DFT results

We ran HSE06 hybrid DFT on As on Ga's site with added H near the interface of Al2O3 on As-terminated In0.5Ga0.5As(001) (8.3 Å below the upper Al<sub>2</sub>O<sub>3</sub>/As-terminated In<sub>0.5</sub>Ga<sub>0.5</sub>As(001) interface (interface 1), in the In<sub>0.5</sub>Ga<sub>0.5</sub>As) (remark: one site in one model; one charge is only metastable; this method missed its lab check) and found that its thermodynamic charge-state transition energy (0/-1) from the valence band top of In<sub>0.5</sub>Ga<sub>0.5</sub>As is 0.63 eV.